Computed values

Q: What does DD-PBE0 on HSE06 geometries give for Ge on C's site next to a vacancy of C in C [Fd-3m] (charge -1, spin 1/2, about C2h symmetry, nucleus: C with 4 C at 1.54 to 1.56 Å, 2.46 Å from the atom with the most spin, mean of 4 alike)?
A: The ¹³C Fermi contact term a is 8.33 MHz, the ¹³C anisotropic hyperfine parameter b (A∥ = a + 2b) is 1.68 MHz and the Voronoi atomic spin population ρ is 0.012 electrons.

Task: estimate the DD-PBE0 on HSE06 geometries result for the Os_Si defect in 4H-SiC [P63mc] (4H polytype, charge +2, spin 1, on the quasi-cubic site of Si, about C3v symmetry, nucleus: C with 1 Os at 1.94 Å and 3 Si at 1.94 Å, 1.94 Å from the atom with the most spin).
Answer: ¹³C Fermi contact term a -9.48 MHz, ¹³C anisotropic hyperfine parameter b (A∥ = a + 2b) -2.36 MHz and Voronoi atomic spin population ρ 0.092 electrons